Computed values

At the r2SCAN+rVV10 level, the reaction Si-Si + HF → Si-F + H-Si of one molecule with one Si-Si bond in amorphous Si52N56H16 (a model of Si-rich SiN:H at 13 at.% H concentration) (lowest found in a search over such bonds) (remark: barely checked against measurements; the glass is a bond-switching model; probably about 0.2 eV too low, to judge by coupled cluster on molecules) shows a transition-state energy relative to the gas-phase molecule and pristine glass of 0.22 eV. At the r2SCAN+rVV10 level, the reaction O-[C4H12NSi]* + MoCp2H2 → O-MoH(C5H5)2* + [C4H12NSi]H (MoCp2H2 = bis(cyclopentadienyl)dihydridomolybdenum) at a full inhibitor layer of bis(dimethylamino)dimethylsilane (bound by SiMe2(NMe2)2 + H* → SiC4H12N* + C2H7N; 1.8 per nm²), less one molecule per cell, on a-Al2O3 with an OH site density of 7.2 sites/nm² (1.11 nm² cell) (remark: not checked against measurements; from a constrained structure, not a true saddle; one patch of a glass that a learned potential made; the slab has a lower form) shows an ETS relative to the separated reactants of 2.10 eV and an Ea from the adsorbed state of 3.22 eV. According to HSE06 (relaxed in HSE06), N occupying the oxygen site in amorphous 1:1:4 In-Ga-Zn oxide (at an O site originally bonded to Zn at 1.97 Å, Zn at 1.97 Å, In at 2.08 Å, In at 2.48 Å) (remark: a learned potential made the glass; not checked against measurements, and a related check on crystals missed; one site in one model) has an effective U of the defect of -0.33 eV. At the r2SCAN-D4//ωB97X-D3(BJ) level, the gas-phase dissociative electron attachment e⁻ + nHexNH2 → NH2CH2CH2CH2CH2⁻ + C2H5 (parent molecule: hexylamine) (remark: not checked against measurements) shows a reaction threshold energy from thermochemistry at 0 K of 3.24 eV. At the r2SCAN + Boltzmann transport with a constant mean free path level, LuNiSi2 (Cmcm) (r2SCAN structure, axes a < c < b) (remark: this method missed its lab check) shows a 1/(e·abs(mean RH)) at 295 K of 3.55 ×10²² cm⁻³ and a Hall mobility μH at 295 K per nanometer of mean free path of 1.24 cm²/Vs. According to r2SCAN-D4/SMD//B3LYP-D4, the aqueous cleavage of the Si-N bond of Si(NHSiH3)2F-NHSiH3 (a cluster model of silicon nitride) by H2O2 (keeping its O-O bond) (3 further explicit waters, etchant at 1 mol/L, associative path) (remark: this method missed its lab check; in ωB97M-V/SMD it lies below a neighboring minimum, so is no barrier from that side) has a free energy of TS1 (Si–O formation with H transfer) relative to the isolated reactants at 25 °C of 42.4 kJ/mol and a Gibbs free energy change from the isolated reactants to the second transition state (hydrogen transfer) at 25 °C of 44.0 kJ/mol. According to r2SCAN + defect scattering theory, Ti on Ni's site in Ni2Al3 (P-3m1) (remark: not checked against measurements) has a Tr(Δρ0)/(3c) (c → 0) of 50.0 μΩ cm per at.%, a residual resistivity increase per at.% of defects along [100], dilute limit of 40.5 μΩ cm per at.% and a Δρ0,c per at.% in the dilute limit of 69.1 μΩ cm per at.%. According to r2SCAN+rVV10, the reaction O-H* + ZnEt2 → O-ZnEt* + C2H6 (first ligand exchange) on monoclinic HfO2(001) with a bridging hydroxyl coverage of 7.6 OH/nm² (1.06 nm² cell) has a R(H-C) in the transition-state geometry, new bond of 1.45 angstrom, a R(Zn-O) in the transition-state geometry, new bond of 3.03 angstrom, a TS bond length of the O–H bond that is cleaved of 1.23 angstrom, a TS bond length of the Zn–C bond that is cleaved of 2.12 angstrom and a lower bound on the imaginary vibrational wavenumber of the transition state of 1109 cm⁻¹. At the DFT-HSE06 level, a Nb-on-Si substitution (NbSi) in beta-Si3N4 (in its lowest form at each charge) (remark: the supercell may bias an open shell's anisotropy; not checked against measurements) shows a min eig(Pij), elastic dipole tensor, q = -1, EF − E_VBM = 0 (positive for expansion) of 9.8 eV, an intermediate principal value of the elastic dipole tensor (positive = expansive) for charge state -1, Fermi level at the VBM of 23.3 eV and a largest principal value of the elastic dipole tensor in charge state -1 with the Fermi level at the VBM (positive for lattice expansion) of 24.2 eV. According to B2GP-PLYP-D3(BJ)//ωB97X-D3(BJ), dissociative electron ionisation of isolated RuI2(CO)2 (products: RuI2(CO), CO⁺, 2 e⁻) (remark: not checked against measurements) has a reaction threshold energy from thermochemistry at 0 K of 16.13 eV. According to r2SCAN+rVV10, one K atom on a free-standing pristine WSe2 monolayer with the trigonal prismatic 1H structure (where it lands) (remark: this method missed its lab check) has a magnitude of z relative to the sheet midplane of 4.20 angstrom. At the r2SCAN on HSE06 geometries level, P on O's site in MgO (Fm-3m) (charge +2, spin 1/2, about C2 symmetry, nucleus: O with 6 Mg at 2.09 to 2.18 Å, 2.84 Å from the atom with the most spin, mean of 2 alike) (remark: this charge is never the stable one; in a test radical the isotropic part was over 25% off the all-electron value) shows an isotropic part of the ¹⁷O hyperfine tensor of -12.4 MHz and an axial component of the ¹⁷O hyperfine tensor, (A∥ − A_iso)/2 of -6.72 MHz. At the harmonic transition-state theory on RPBE//rev-vdW-DF2 level, the reaction Mo((CH3)3CN)* → Mo* + (CH3)3CN* on Mo/Si-terminated tetragonal MoSi2(110) (remark: the saddle is mainly another motion than the bond's breaking) shows a base-10 logarithm of the forward reaction rate constant in s⁻¹ at 200 °C of 5.6, a base-10 logarithm of the forward reaction rate constant in s⁻¹ at 300 °C of 6.7, a base-10 logarithm of the forward reaction rate constant in s⁻¹ at 400 °C of 7.4 and a log10 of the reverse rate constant in s⁻¹ at 300 °C, per site at unit coverages of 7.3. According to DFT-r2SCAN, a Ga atom (bonded to 4 O at 1.82 to 1.91 Å) (the lower in coupling of 2 such) in amorphous In-Ga-Zn-O (In:Ga:Zn = 2:2:1) (defect-free, quenched sample 6) (remark: such values missed their lab check; a learned potential made the glass) has a ⁷¹Ga quadrupolar coupling constant C_Q of 18.6 MHz and an EFG tensor asymmetry of 0.73. According to CCSD(T)//ωB97X-D3(BJ), the gas-phase ion-pair formation e⁻ + SiMe2 → SiMe⁺ + CH3⁻ + e⁻ (remark: not checked against measurements) has a reaction threshold energy from thermochemistry at 0 K of 10.09 eV. At the transition-state theory on optB88-vdW//r2SCAN+rVV10 level, the reaction Ru(EtCp)(dmpd) → C14H19Ru* + H* (by C-H scission; Ru(EtCp)(dmpd) = (2,4-dimethylpentadienyl)(ethylcyclopentadienyl)ruthenium) at a full inhibitor layer of butylphosphonic acid (bound by BuPO3H2 → PC4H10O3* + ½ H2; 5.7 per nm²) on bare Ru(0001) (1.57 nm² cell, gas at 10 Pa) (remark: not checked against measurements; a surface atom is drawn up, over an unknown barrier; from a constrained structure, not a true saddle; the final products' energy is unknown; the reference layer relaxed to a lower form; with estimated vibrations) shows a common logarithm of the net per-site reaction rate in s⁻¹ at 150 °C, competition from other reactions ignored of -80.4, a common logarithm of the net per-site reaction rate in s⁻¹ at 250 °C, competition from other reactions ignored of -65.3 and a common logarithm of the net per-site reaction rate in s⁻¹ at 350 °C, competition from other reactions ignored of -54.9. At the PBEsol on HSE06 geometries level, a vacancy of In in InGaZnO4 (P2/m) (Ga and Zn ordered in rows, charge 0, spin 1/2, on the In site with 6 O at a mean 2.19 Å, about C1 symmetry, nucleus: O with 1 O at 1.31 Å, 1 Zn at 2.22 Å and 1 In at 2.39 Å, 1.31 Å from the atom with the most spin) (remark: the state is in doubt; the sign means little, as η is near 1) shows a ¹⁷O quadrupole coupling constant of -13.6 MHz. At the RPBE//rev-vdW-DF2 level, CH2CO adsorbed on the Rh(211) surface (remark: the same calculation in rev-vdW-DF2 missed its lab check on binding energies) shows a harmonic ΔG_ads at 200 °C, 10 Pa of 0.46 eV, a harmonic ΔG_ads at 300 °C, 10 Pa of 0.74 eV and a harmonic ΔG_ads at 400 °C, 10 Pa of 1.02 eV. At the PBE0-D3(BJ)/SMD//B3LYP-D4 level, the aqueous cleavage of the Si-Si bond of SiH(OH)2-SiH3 (a cluster model of silicon) by water (3 further explicit waters, in pure water, direct path with no adduct) (remark: this method missed its lab check; the change with temperature is unreliable) shows a log10 k (Eyring, per bond, k in s⁻¹, 80 °C, pure water) of -2.0 and a log10 k (Eyring, per bond, k in s⁻¹, 160 °C, pure water) of -0.9. According to CCSD(T)//ωB97X-D3(BJ), the gas-phase dissociative electron attachment e⁻ + Te(NH2)(NEtMe) → Te(NH2)⁻ + NEtMe (remark: not checked against measurements) has a reaction threshold energy from thermochemistry at 0 K of 0.31 eV. At the B2GP-PLYP-D3(BJ)//ωB97X-D3(BJ) level, the gas-phase fragmentation of HSCH2CH2SH into two identical CH2SH units (parent molecule: 1,2-ethanedithiol) (remark: not checked against measurements) shows a bond strength (BDE, 0 K) of 3.22 eV. According to CCSD(T)//ωB97X-D3(BJ), dissociative electron ionisation of an isolated NbF2Cl molecule giving neutral NbF2, Cl⁺ and 2 outgoing electrons (remark: not checked against measurements) has a reaction threshold energy from thermochemistry at 0 K of 17.23 eV. According to DFT-HSE06, an O vacancy in amorphous In-Ga-Zn oxide (In:Ga:Zn = 1:2:1) (171-atom sample no. 5, Fermi level at the conduction band minimum, against ½O2) (remark: a learned potential made the glass; not checked against measurements; corrected for the glass's own relaxation) has a sum of the lowest formation energy and the long-range migration barrier, charge +2 of 4.47 eV. According to RPBE//rev-vdW-DF2, H elimination from adsorbed cyclo[CH2CH2CH2CHCH] to adsorbed cyclo[CH2CH2CHCHCH] plus adsorbed H on the Si-terminated CoSi2(111) surface has an ETS − E(gas-phase reactant) of 1.02 eV.